Computed values

At the PBEsol level, a neutral Pd vacancy in Lu2Pd2Pb (space group P4/mbm) (30-atom cell) shows a density of electronic states g(E) within roughly 0.4 eV on either side of the Fermi level of 0.533 states/eV per atom.

At the revTPSS level, the Li_{Fe}^0 defect in lithium iron nitride (space group C2/c, monoclinic) (24-atom cell) shows a density of electronic states g(E) within roughly 0.4 eV on either side of the Fermi level of 0.259 states/eV per atom, a spin polarization near EF of 15.82 %, a net spin magnetization integrated over the cell of 6.53 μ_B and a maximum local spin moment of 1.958 μ_B.

At the revTPSS level, a neutral O interstitial in Re2C (space group P63/mmc) (24-atom cell) shows a density of electronic states g(E) within roughly 0.4 eV on either side of the Fermi level of 0.359 states/eV per atom.

At the PBEsol level, L12 AlCu3 (space group Pm-3m, cubic) shows a density of electronic states g(E) within roughly 0.4 eV on either side of the Fermi level of 0.311 states/eV per atom.

According to AM05, the Hg_{Al} defect (site 1 of 4) in aluminum hafnium zirconium carbide (Al4HfZrC5) (space group Cm, monoclinic) (1 in 12) has a density of electronic states g(E) within roughly 0.4 eV on either side of the Fermi level of 0.207 states/eV per atom.

According to vdW-DF2, the Ga_{Si} defect (site 3 of 3) in ordered Ge0.5Si1.5C3 (space group Cm, monoclinic) (16.7% Ga) has a density of electronic states g(E) within roughly 0.4 eV on either side of the Fermi level of 0.114 states/eV per atom.

At the GFN1-xTB (tight binding) level, niobium molybdenum sulfide (NbMoS4) (space group Cm, monoclinic) (remark: doubtful: it relaxed to a cell whose proportions differ from the given one's by over 8%) shows a density of electronic states g(E) within roughly 0.4 eV on either side of the Fermi level of 0.637 states/eV per atom.

According to AM05, the Bi_{Ta} defect (site 2 of 2) in tantalum tungsten nitride (Ta3WN4) (space group P-6m2, hexagonal) (1 in 12) has a density of electronic states g(E) within roughly 0.4 eV on either side of the Fermi level of 0.249 states/eV per atom.

At the r²SCAN level, BaLaAuSi3 (space group Amm2) shows a density of electronic states g(E) within roughly 0.4 eV on either side of the Fermi level of 0.431 states/eV per atom.

At the LAK level, Zn substituting for Fe (site 3 of 4) in Fe5Ni3 (space group C222) (under +2% of biaxial strain in the (001) plane ({110} on the underlying cubic axes), 20% Zn) shows a density of electronic states g(E) within roughly 0.4 eV on either side of the Fermi level of 0.620 states/eV per atom, a spin polarization near EF of -57.95 %, a net spin magnetization integrated over the cell of 13.22 μ_B and a maximum local spin moment of 2.995 μ_B.

According to MS2, the Ni-Cu-Al compound NiCuAl (space group P3m1, trigonal) has a density of electronic states g(E) within roughly 0.4 eV on either side of the Fermi level of 0.579 states/eV per atom.

At the LDA level, the Fe_{Pt} defect in rhodium platinum oxide (RhPtO4) (space group Cmmm, orthorhombic) (1 in 4) shows a density of electronic states g(E) within roughly 0.4 eV on either side of the Fermi level of 0.628 states/eV per atom, a spin polarization near EF of 1.54 %, a net spin magnetization integrated over the cell of 1.586 μ_B and a maximum local spin moment of 1.354 μ_B.

According to optB86b-vdW, Hf3P2 (space group Pnma) has a density of electronic states g(E) within roughly 0.4 eV on either side of the Fermi level of 0.442 states/eV per atom.

At the r²SCAN level, the Co_{Ru} defect in lanthanum ruthenium phosphide (LaRu4P12) (space group Im-3, cubic) (1 in 8) (remark: doubtful) shows a density of electronic states g(E) within roughly 0.4 eV on either side of the Fermi level of 0.171 states/eV per atom.

At the PW91 level, a neutral Ti vacancy (site 3 of 3) in Ti2GeSi3 (space group C222) (24-atom cell) shows a density of electronic states g(E) within roughly 0.4 eV on either side of the Fermi level of 0.451 states/eV per atom.

At the r²SCAN level, HfZrN (space group Pmn21) shows a density of electronic states g(E) within roughly 0.4 eV on either side of the Fermi level of 0.415 states/eV per atom.

At the r²SCAN level, the V_{Sn}^0 defect in A15 niobium-tin (32-atom cell) (remark: doubtful: the average over energy may be far from the value at the Fermi level itself, and can even change the other way) shows a density of electronic states g(E) within roughly 0.4 eV on either side of the Fermi level of 1.104 states/eV per atom.

At the PBE level, the As_{Ge} defect (site 2 of 4) in ordered Sn0.125Si0.375Ge0.5 (space group R3m, rhombohedral) (25% As) shows a density of electronic states g(E) within roughly 0.4 eV on either side of the Fermi level of 0.247 states/eV per atom.

At the PBEsol level, the Si_{Mn}^0 defect in calcium manganese silicide (CaMnSi) (space group P4/nmm, tetragonal) (24-atom cell) shows a density of electronic states g(E) within roughly 0.4 eV on either side of the Fermi level of 0.699 states/eV per atom, a spin polarization near EF of -12.22 %, a net spin magnetization integrated over the cell of 12.65 μ_B and a maximum local spin moment of 1.954 μ_B.

According to RPBE, ruthenium lead oxide (Ru4Pb4O13) (space group I-4m2, tetragonal) has a density of electronic states g(E) within roughly 0.4 eV on either side of the Fermi level of 0.542 states/eV per atom.

According to PBE, the H_{i}^0 defect in hexagonal titanium diboride (24-atom cell) has a density of electronic states g(E) within roughly 0.4 eV on either side of the Fermi level of 0.169 states/eV per atom.

At the PBE+D3(BJ) level, W3TaS7Se (space group P3m1) shows a density of electronic states g(E) within roughly 0.4 eV on either side of the Fermi level of 0.181 states/eV per atom.

According to PBE, Sn2Si2Ge3C (space group Fmm2) has a density of electronic states g(E) within roughly 0.4 eV on either side of the Fermi level of 0.097 states/eV per atom and a mixing energy relative to SnSiGe2 and SnSiC2 in the P-4m2 structure of 112.7 meV/atom.

At the PBE level, a neutral H interstitial in NbC (space group F-43m) (32-atom cell) shows a density of electronic states g(E) within roughly 0.4 eV on either side of the Fermi level of 0.472 states/eV per atom.